{"compound": "diffusion of the Al interstitial or interstitialcy along the Σ5 (001) twist grain boundary in diamond-cubic Si", "system": "charge state of the defect: +1", "method": "r2SCAN", "remark": "not checked against measurements; no finite-size charge correction", "migration energy barrier in the [310] direction [eV]": 1.54, "migration energy barrier in the [-130] direction [eV]": 1.56}
{"compound": "Br-loss channel forming AlCl2⁻ in DEA to gaseous AlCl2Br", "method": "CCSD(T)//ωB97X-D3(BJ)", "remark": "not checked against measurements", "thermochemical threshold at 0 K [eV]": 1.90}
{"compound": "amorphous phase of InGaZnO4 (270 K/ps quench)", "system": "O atom (bonded to 3 In and 1 Zn; 3.55 Å from the defect) at an O vacancy holding two H (charge +2; as one H on metal and a hydroxyl; the missing O was bonded to 2 In and 2 Zn; nearest metals Zn at 1.7 Å, Zn at 1.9 Å, In at 2.9 Å, In at 3.4 Å and Ga at 3.5 Å)", "method": "HSE06 on r2SCAN geometries", "remark": "such values missed their lab check; a learned potential made the glass; includes a lasting rearrangement of the glass", "C_Q(¹⁷O) [MHz]": 3.71}
{"compound": "amorphous indium zinc oxide with an atomic In:Zn ratio of 1:1", "system": "O atom (bonded to 4 Zn; 3.82 Å from the defect) at interstitial H (charge +1; as a hydroxyl; nearest metals Zn at 2.2 Å, Zn at 2.3 Å, In at 2.4 Å, Zn at 2.8 Å and In at 2.9 Å)", "method": "r2SCAN", "remark": "not checked against measurements; a learned potential made the glass; without the cell's charged background, about 0.2 eV higher per unit of positive charge; with the core hole its sign may differ", "O 1s binding energy shift in the initial-state approximation, relative to the O mean in the pristine film [eV]": 0.03, "initial-state O 1s core-level binding energy shift relative to the same atom in the defect-free structure [eV]": 0.27}
{"compound": "gaseous GeCl2(CO)⁻", "system": "doublet, anion of: carbonyldichlorogermanium", "method": "ωB97X-D3(BJ)", "zero-point energy correction [eV]": 0.220, "lowest normal-mode frequency (harmonic) [1/cm]": 34, "highest harmonic frequency ω_max [1/cm]": 1860}
{"compound": "o-ZrO2 (Pca2₁, polar)", "system": "epitaxially strained to the (001) plane of the polar phase at 0% biaxial strain, in its own lowest-energy orientation", "method": "HSE06 on r2SCAN+rVV10 geometries", "remark": "not checked against measurements", "calculated energy gap [eV]": 5.5}
{"compound": "gas-phase ion-pair formation e⁻ + Ge(CH2tBu)Cl3 → GeCl3⁻ + CH2tBu⁺ (rearranged) + e⁻", "method": "B2GP-PLYP-D3(BJ)//ωB97X-D3(BJ)", "remark": "not checked against measurements", "thermochemical threshold at 0 K [eV]": 5.96}
{"compound": "the gas-phase reaction SnMe2Cl2 → SnMe2Cl + Cl", "method": "PBE0-D3(BJ)", "d(Sn-Cl) to the leaving ligand in the reactant [angstrom]": 2.337, "total bond order to the leaving ligand (Wiberg-Mayer analysis)": 0.81, "relaxed force constant of the dissociating bond [N/m]": 212, "Bader charge of the leaving ligand in the reactant [e]": -0.61, "electronic dissociation energy to frozen fragments [kJ/mol]": 408}
{"compound": "α-cristobalite SiO2(101) with 4.9 single silanols per nm²", "system": "N atom (in C16H42N4Zr; bonded to 2 C and Zr; one of 2 alike) of reacted Zr(NEt2)4 (turned into C16H42N4Zr (with H2 from the slab, on O)), coverage 0.61 per nm²", "method": "r2SCAN on r2SCAN+rVV10 geometries", "remark": "other products may be lower", "Q_Bader of N (ground state) [e]": -1.29, "Bader charge on core-ionised N, counting the hole's positive charge [e]": -1.20, "screening electrons gained by the adsorbate with the core hole (Bader count, which overstates charge transfer)": 0.10}
{"compound": "amorphous Si46N32C26H28 (SiCN:H, [H] = 21 at.%)", "system": "reaction Si-C + HF → Si-F + H-C of one molecule with one Si-C bond, average of 3 typical bonds", "method": "PBE0-D3(BJ) on r2SCAN+rVV10 geometries", "remark": "the same calculation in r2SCAN+rVV10 missed its lab check on reaction energies; the glass is a bond-switching model; this glass's gap and easiest reactions may be those of defects; many such bonds gave no path", "E(product) − E(empty glass) − E(free molecule) [eV]": 0.16}
{"compound": "amorphous indium gallium oxide with an atomic In:Ga ratio of 1:5", "system": "O atom (bonded to 1 In and 2 Ga; 2.74 Å from the defect) at an O vacancy (charge 0; the missing O was bonded to 3 Ga; nearest metals Ga at 1.4 Å, Ga at 1.5 Å, Ga at 2.3 Å, Ga at 2.7 Å and Ga at 3.4 Å)", "method": "r2SCAN", "remark": "not checked against measurements; a learned potential made the glass; includes a lasting rearrangement of the glass; with the core hole its sign may differ", "O 1s binding energy shift in the initial-state approximation, relative to the O mean in the pristine film [eV]": -0.21, "initial-state O 1s core-level binding energy shift relative to the same atom in the defect-free structure [eV]": -0.10}
{"compound": "step in which adsorbed (CH3)3CNH2 and adsorbed O react to give adsorbed CH3C(CH2)(CH3)NH2 and adsorbed OH on Mo(110)", "method": "rev-vdW-DF2", "remark": "not checked against measurements", "reaction energy relative to isolated adsorbed species, without coadsorbate interactions [eV]": 0.55}
{"compound": "amorphous In2O3 (a-In2O3)", "system": "In atom (bonded to 6 O at 2.13 to 2.29 Å) (the higher in coupling of 2 such), quenched structure 4, no defects", "method": "LAK on r2SCAN geometries", "remark": "such values missed their lab check, which had only other elements; a learned potential made the glass", "¹¹⁵In NMR quadrupolar coupling parameter C_Q [MHz]": 183}
{"compound": "gas-phase DEA reaction TaHF4 + e⁻ → TaF4 + H⁻", "method": "PBE0-D3(BJ)//ωB97X-D3(BJ)", "remark": "not checked against measurements", "thermochemical threshold at 0 K [eV]": 2.23}
{"compound": "gas-phase dissociative ionization e⁻ + Mo(NtBu) → Mo⁺ + NtBu + 2 e⁻", "method": "B2GP-PLYP-D3(BJ)//ωB97X-D3(BJ)", "remark": "not checked against measurements; a ground state's spin is unsure; spin-contaminated", "thermochemical threshold at 0 K [eV]": 10.70}
{"compound": "CH3CO* dissociation to CH2CO* + H* at the (110) surface of tungsten", "method": "r2SCAN+rVV10//rev-vdW-DF2", "remark": "the same calculation in rev-vdW-DF2 missed its lab check", "barrier height from the adsorbed reactant to the transition state [eV]": 0.39}